formula; functional; remark; result
bismuth sulfide (100) [Pnma] on top of beryllium selenide (100) [F-43m]; r2SCAN+rVV10 with HSE06 band edges; -; conduction band discontinuity ΔE_c (positive if higher in Bi2S3) -2.95 eV
Pbca PdSe2(001) on I-42d AgGaS2(101); r2SCAN+rVV10 with HSE06 band edges; -; conduction band discontinuity ΔE_c (positive if higher in PdSe2) -0.84 eV
lead sesquioxide (100) [P2_1/c] on top of lead telluride (110) [Fm-3m]; r2SCAN+rVV10 with HSE06 band edges; this method missed its lab check; conduction band discontinuity ΔE_c (positive if higher in Pb2O3) -0.21 eV
P42/mnm MgF2(110) on I4/mmm Bi2O2Se(101); r2SCAN+rVV10 with HSE06 band edges; this method missed its lab check; conduction band discontinuity ΔE_c (positive if higher in MgF2) 3.00 eV
calcium zirconate (010) [Pnma] on top of bismuth oxyiodide (001) [P4/nmm]; r2SCAN+rVV10 with HSE06 band edges; this method missed its lab check; conduction band discontinuity ΔE_c (positive if higher in CaZrO3) 4.29 eV
bismuth oxytelluride (101) [I4/mmm] on top of calcium sulfate (100) [Cmcm]; r2SCAN+rVV10 with HSE06 band edges; -; conduction band discontinuity ΔE_c (positive if higher in Bi2O2Te) -3.66 eV
Ba3TiS5(001) [I4/mcm] on top of lead selenide (100) [Fm-3m]; r2SCAN+rVV10 with HSE06 band edges; this method missed its lab check; conduction band discontinuity ΔE_c (positive if higher in Ba3TiS5) 1.06 eV
KPrS2(0001) [R-3m] on top of bismuth oxytelluride (112) [I4/mmm]; r2SCAN+rVV10 with HSE06 band edges; 4f levels left out; conduction band discontinuity ΔE_c (positive if higher in KPrS2) 2.42 eV